Simulation summary

## hydroxylated (101) face of α-cristobalite SiO2 with 4.9 OH nm⁻² present as single silanols, loss peak (mostly the umbrella of CH3 bonded to Si) in the infrared difference spectrum (after less before, reacting groups only, field normal to the surface, 20 cm-1 line width) of the step O-SiMe3* + MgCp2 → O-Mg(C5H5)* + Si(C5H5)Me3 (earlier: SiMe3(NMe2) binds at O-H and loses NMe2 as HNMe2), in-plane cell area of 1.6 nm²
r²SCAN+rVV10 results
remark: not checked against measurements; the product may have lower forms
IIR lost per cell (one line of equal height): 15 km/mol

## amorphous InGaZnO4 with a surface OH density of 6.9 nm⁻², loss peak (mostly the O-H stretch of OH bonded to Ga and In) in the infrared difference spectrum (after less before, reacting groups only, field normal to the surface, 20 cm-1 line width) of the step O-H* + SiH3(NiPr2) → O-SiH3* + HNiPr2, in-plane cell area of 1.2 nm²
r²SCAN+rVV10 results
remark: not checked against measurements; one small patch, and a learned potential made the glass; the product may have lower forms
IIR lost per cell (one line of equal height): 23 km/mol